Q: What does r²SCAN give for a (110) film of Co4Cu (about 12 Å thick ({210} on the underlying cubic axes), with Ru for the outermost Co)?
A: The density of states within about 0.2 eV of the Fermi energy is 0.720 states/eV per atom, the spin polarization around the Fermi energy is -60.34 % and the highest spin magnetic moment among all atomic sites is 2.049 Bohr magnetons.

Q: What does rVV10 give for Al_Mg in tetragonal MgHg2Zn2Te5 (I-4m2, #119) (on 1 of 5 sublattice sites) (remark: doubtful: it includes the strain energy of another functional's geometry)?
A: The ΔE_sub is 1.19 eV.

Q: What does GGA-PBEsol give for tetragonal MgMnGe(100) surface (P4/nmm, #129) (3.8 Å slab)?
A: The magnetization M is 0.99 μB/atom.

Task: estimate the HSE result for the (010) surface of Fe3B4 (Immm) (5.9 Å film) (remark: doubtful: it includes the strain energy of another functional's geometry).
Answer: surface formation energy 2.64 J m⁻²

Q: What does r²SCAN+rVV10 give for Si_Al in tetragonal FeCu2Al4 (I4/mmm, #139) (on 1 of 20 sublattice sites)?
A: The ΔE_sub is 0.08 eV.

Task: estimate the HSE12 result for the (010) surface of Sr2ZnGa2 (C2/m) (4.7 Å film).
Answer: theoretical electronic band gap 0.00 eV

Q: What does r²SCAN give for the (100) surface of BaCaCdPAs (Cmc21) (8.7 Å film)?
A: The mean nearest-neighbour distance is 2.770 Å, the extent of the slab's atomic coordinates along the surface normal is 6.719 Å and the closest atom–atom distance is 2.582 Å.

Q: What does r²SCAN give for Al_B in orthorhombic GaBNP (Pmc21, #26) (on 1 of 8 sublattice sites)?
A: The cell length a is 3.275 Å, the lattice constant b is 5.717 Å, the cell parameter along the c axis is 5.207 Å, the doped-site bond distance d_avg, averaged over the 2 nearest neighbours is 1.883 Å and the change in cell volume per atom is 3.186 %.